Computed values

Ca2SnBi5 (Cmmm) was studied in r2SCAN+rVV10, where its formation energy per atom equals -0.41 eV/atom.

Ca2CuAu6 (P-3m1) was studied in DFT-r2SCAN, where its formation energy per atom equals -0.52 eV/atom.

Within DFT-r2SCAN, La3AtO7 (Cmcm) is found to have a formation energy per atom of -2.74 eV/atom.

HoRu2Ge2 (I4/mmm) was studied in DFT-r2SCAN, where its formation energy per atom equals -0.70 eV/atom.

LiCdSbF6 (P312) was studied in DFT-r2SCAN, where its formation energy per atom equals -2.54 eV/atom.

Within r2SCAN+U, Ba2PuO2(PO4)2 (C2/m) is found to have a formation energy per atom of -3.02 eV/atom.

Na2Ca2US6 (C2/m) was studied in r2SCAN+rVV10, where its formation energy per atom equals -1.78 eV/atom.

CaFeAl4 (Pmma) was studied in DFT-r2SCAN, where its formation energy per atom equals -0.26 eV/atom.

Within DFT-r2SCAN, Y4CoSe2S (P2/m) is found to have a formation energy per atom of -1.58 eV/atom.

Ca2MgRhO6 (C2/m) was studied in DFT-r2SCAN, where its formation energy per atom equals -2.18 eV/atom.

RhZn3 (I4/mmm) was studied in DFT-r2SCAN, where its formation energy per atom equals -0.39 eV/atom.

AcPd3Au2 (P6/mmm) was studied in DFT-r2SCAN, where its formation energy per atom equals -0.69 eV/atom.